Calculated properties

A Cl atom (in a molecule with no bond to the surface; bonded to Hf; accepting 2 H bonds from O) of intact adsorbed HfCp2Cl2 on a-SiO2 functionalized with OH at 4.1 groups/nm² (adsorbed at an areal density of 0.69/nm²) was studied in r²SCAN+rVV10 (remark: one small patch, and a learned potential made the glass; the surface is metastable, as it has a lower form), where its Cl-Hf bond distance equals 2.47 Å, its length of the shortest hydrogen bond accepted from O (H to acceptor) equals 2.19 Å and its z − z(top heavy atom of the adsorbate-free surface) equals -0.7 Å.
A Cl atom (bonded to Hf, and to Hf of the surface; one of 2 alike) of intact adsorbed HfCl4 on bare monoclinic-phase HfO2 (-111) substrate (adsorbed at an areal density of 0.76/nm²) was studied in r²SCAN+rVV10 (remark: partly dissociated, with a bond stretched by over 18%), where its Cl-Hf bond distance equals 2.54 Å, its adsorbate–substrate bond distance d(Cl–Hf) equals 2.77 Å and its z − z(top heavy atom of the adsorbate-free surface) equals 1.6 Å.
A Cl atom (in Cl2Hf; bonded to Hf; accepting an H bond from O) of the adsorbed product of the step O-H* + O-HfCl3* → (O)2HfCl2* + HCl (earlier: HfCl4 binds at O-H and loses Cl as HCl) on hydroxylated α-Al2O3(0001), with 15.3 bridging OH per nm² (coverage 0.73 per nm²) was studied in r²SCAN+rVV10 (remark: the product may have lower forms), where its Cl-Hf bond distance equals 2.52 Å, its hydrogen-bond distance to the H of the donor O–H group equals 2.28 Å and its z − z(top heavy atom of the adsorbate-free surface) equals 2.7 Å.
A Cl atom (in Cl3Hf; bonded to Hf; accepting an H bond from O) of the adsorbed product of the step O-H* + HfCl4 → O-HfCl3* + HCl on hydroxyl-covered β-Ga2O3(010) slab with 5.8 terminal and 5.8 bridging OH per nm² of surface (adsorbed at an areal density of 0.73/nm²) was studied in r²SCAN+rVV10 (remark: the product may have lower forms), where its Cl-Hf bond distance equals 2.44 Å, its hydrogen-bond distance to the H of the donor O–H group equals 2.38 Å and its z − z(top heavy atom of the adsorbate-free surface) equals 0.4 Å.